crystal, symmetry, case, method, result
C-type Y2O3, -, "v(O)-v(O) complex, defect charge -1, electron spin 1/2, point symmetry ~C2", r2SCAN on HSE06 geometries, total oxygen spin population 0.29 electrons; total yttrium spin population 0.70 electrons
alpha-quartz SiO2, P3221, "vacancy of O next to a vacancy of Si, charge -1, spin 1/2, about C1 symmetry", PBEsol on HSE06 geometries, total oxygen spin population 0.97 electrons; total silicon spin population 0.03 electrons
wurtzite ZnO, P63mc, "point defect v(Zn), Q = -1, S = 1/2, point group ~Cs", hybrid DFT (HSE06), total oxygen spin population 0.98 electrons; total zinc spin population 0.02 electrons
baddeleyite (ZrO2), -, "point defect Si(Zr), defect charge -1, electron spin 1/2, point symmetry ~C1", PBEsol on HSE06 geometries, total oxygen spin population 0.35 electrons; total silicon spin population 0.56 electrons; total zirconium spin population 0.09 electrons
rutile TiO2, P42/mnm, "W on Ti's site, charge +1, spin 1/2, about D2h symmetry", PBEsol on HSE06 geometries, total oxygen spin population 0.12 electrons; total titanium spin population 0.50 electrons; total tungsten spin population 0.38 electrons
cassiterite (SnO2), -, "point defect O(i), defect charge +1, electron spin 1/2, point symmetry ~C1", hybrid DFT (HSE06), total oxygen spin population 1.00 electrons; total tin spin population 0.00 electrons